Relaxed structures from a DFT study of BF3 adsorbed on fluorinated bixbyite Y2O3(111), with 3.1 bridging F per nm²

They can include metastable forms and reference structures, such as a clean host or a free molecule. Learned potentials proposed many of the starting structures, and made any amorphous part.

A slab (BF15O66Y48), relaxed in r2SCAN+rVV10 with the first 43 atoms held:
130
Lattice="14.9658 0 0 -7.4829 12.9608 0 0 0 26" pbc="T T F"
F 4.047 0.017 5.001
F 12.923 3.493 5
F 5.474 9.456 5.006
F 0.049 6.609 5.212
F -1.782 9.61 5.212
F 1.732 9.696 5.212
O 3.622 6.319 5.573
O -3.82 6.661 5.574
O 0.197 12.935 5.573
O 10.936 0.109 5.799
O 9.258 3.16 5.781
O 2.113 3.43 5.799
O 5.593 3.358 5.781
O 7.597 6.435 5.781
O 9.4 9.412 5.8
Y -1.974 5.538 6.064
Y 3.67 8.479 6.064
Y -1.698 11.896 6.064
Y 3.773 2.04 6.223
Y 7.346 2.067 6.154
Y 11.31 2.242 6.223
Y 9.499 5.325 6.154
Y 5.602 5.561 6.154
Y 7.366 8.671 6.223
Y 0 8.637 6.348
Y 1.764 5.469 6.401
Y -3.626 8.694 6.401
Y 1.86 11.75 6.401
Y 0.272 2.369 6.498
Y -5.563 11.536 6.499
Y 5.291 12.004 6.497
O 1.866 0.789 6.745
O 13.347 1.215 6.743
O 7.237 10.947 6.746
O 5.519 0.789 7.097
O 11.52 4.381 7.097
O -0.263 4.499 7.071
O 5.409 7.783 7.095
O 3.713 10.479 7.072
O -3.451 10.934 7.072
O -1.658 7.551 7.281
O 1.77 7.746 7.28
O -0.112 10.617 7.281
O 7.59 2.304 8.321
O 5.703 5.223 8.307
O 9.16 5.392 8.306
O 11.026 1.937 8.473
O 3.657 2.431 8.465
O 7.762 8.578 8.458
O 2.044 5.155 8.615
O -4.042 8.61 8.611
O 1.994 12.153 8.627
O 0.25 2.145 8.71
O -5.754 11.671 8.713
O 5.503 12.099 8.71
Y 2.116 0.934 9.089
Y 13.096 1.36 9.088
Y 7.234 10.655 9.09
Y 5.639 1.335 9.202
Y 10.982 4.197 9.187
Y 5.83 7.405 9.187
Y 0.005 4.328 9.284
Y -3.744 10.791 9.289
Y 3.735 10.797 9.287
Y 7.485 4.307 9.375
Y 9.137 1.214 9.52
Y 3.97 4.43 9.464
Y 1.872 7.298 9.511
Y 9.333 7.3 9.461
Y -2.109 7.686 9.503
Y 0.224 10.93 9.505
O -0.226 6.49 9.877
O 1.976 9.525 9.885
O -1.761 9.907 9.88
O 4.025 0.014 9.981
O 12.941 3.478 9.977
O 5.486 9.454 9.985
O 7.211 0.041 10.204
O 11.31 6.205 10.166
O 3.926 6.696 10.17
O 5.785 3.224 10.416
O 9.284 3.388 10.413
O 7.39 6.332 10.381
O 13.19 0.863 11.316
O 1.627 1.098 11.311
O 7.61 10.979 11.323
O 0.275 4.133 11.492
O -4.069 10.662 11.491
O 3.801 11.146 11.482
O 3.425 4.283 11.571
O 9.461 7.855 11.556
O 9.519 0.844 11.654
O 1.625 7.479 11.835
O -1.834 7.804 11.82
O 0.179 10.603 11.838
Y -0.215 6.254 12.116
Y 2.195 9.67 12.133
Y -2.009 10 12.12
Y -1.728 3.162 12.174
Y 5.632 9.857 12.188
Y -3.876 12.902 12.184
Y 7.481 12.953 12.249
Y 3.62 6.456 12.398
Y -3.733 6.605 12.387
Y 0.117 12.749 12.447
Y 1.922 3.085 12.545
Y 7.635 6.583 12.529
Y 9.176 9.727 12.542
Y 11.329 0.13 12.552
Y 9.482 3.113 12.587
Y 5.328 3.408 12.554
O -2.081 5.196 12.793
O 4.014 8.579 12.813
O -1.959 12.133 12.776
O 7.319 2.222 12.857
O 9.422 5.302 12.87
O 5.67 5.556 12.861
O 3.752 1.969 13.027
O 11.42 2.303 13.037
O 7.289 8.682 13.052
F -0.052 2.03 13.391
F 5.755 11.891 13.4
F -5.7 11.992 13.391
F 1.851 5.223 13.535
F -3.864 8.759 13.514
F 2.082 11.776 13.486
B 7.341 2.13 14.274
F 7.385 0.761 14.672
F 8.545 2.742 14.769
F 6.224 2.787 14.83
